DFT results

crystal; symmetry; case; method; surface energy per unit area [J/m2]
Ti5MnSb2; I4/mcm; (310) facet; r2SCAN; 1.4
AlSi3C3N; Pm; (010) facet; r2SCAN; 2.9
YZnPO; R-3m; (0001) surface; r2SCAN+rVV10; 0.7
Ba3Nb4O12; Im-3m; (211) facet; r2SCAN; 1.2